Simulation summary

When CoIr2PdSi8 (space group R-3m, #166) is calculated with MACE-MPA-0 (machine-learned potential), the volume is 15.1 Å³/atom. We ran PBEsol+U on ordered Hf0.25Zr0.5Ti0.25S2 (space group P-4m2, #115) and found that its volume is 19.5 Å³/atom. We ran DFT-LDA on CoRh (space group P-6m2, #187) ((0001) plane strained biaxially by +2%) (remark: doubtful) and found that its volume is 12.2 Å³/atom. When BiLa4Sb3 (space group Pm-3m, #221) (-2.25% axial strain in the [001] direction) is calculated with PBE+D3(BJ), the volume is 33.7 Å³/atom. When In3PAs2 (space group C2221) is calculated with DFT (PBEsol), the volume is 27.3 Å³/atom. When ordered W0.875Mo0.125 (space group C2/m, #12) ((001) plane strained biaxially by +0.5%) is calculated with PET-OMAD-S (machine-learned potential), the volume is 15.7 Å³/atom. When CuPt-ordered Ga0.5Al0.5As (space group R3m, #160) (+1.5% axial strain in the [0001] direction) is calculated with CHGNet 0.3.0 (machine-learned potential), the volume is 23.7 Å³/atom. When Cu2PbS5Sn (space group P3m1, #156) is calculated with DFT-LDA, the volume is 18.1 Å³/atom. We ran DFT (PBE) on zinc metatitanate (space group Pm-3m, #221) and found that its volume is 11.3 Å³/atom. When CPbSiSn (space group R3m, #160) is calculated with rev-vdW-DF2, the volume is 21.0 Å³/atom. We ran DFT (PBE) on In2PAs (space group Pmn21) (+0.5% uniaxial strain along [100]) and found that its volume is 27.9 Å³/atom. We ran GFN1-xTB (tight binding) on ordered Ga0.75Al0.25As (space group Pmm2, #25) ((100) plane strained biaxially by -1%) and found that its volume is 23.1 Å³/atom. We ran SevenNet-0 (machine-learned potential) on AgCu5Sn2 (space group Pm, #6) (+2.4% axial strain in the [001] direction) and found that its volume is 15.4 Å³/atom. When InAlP2 (space group R3m) (-1% biaxial strain in the (0001) plane) is calculated with DFT (PBE), the volume is 23.2 Å³/atom. When Co3Si (space group P6_3/mmc, #194) (spin-paired calculation) is calculated with DFT (PBEsol), the volume is 10.1 Å³/atom. When AlCu6Ge (space group Pmm2, #25) is calculated with DFT (PBEsol), the volume is 12.1 Å³/atom.